First-principles data

We ran PW91 on Hf2ZrSnSe8 (P1, #1) (remark: doubtful: it includes the strain energy of another functional's geometry) and found that its mixing enthalpy with respect to Pc HfZrSe4 and Pc HfSnSe4 is 9.610 meV atom⁻¹.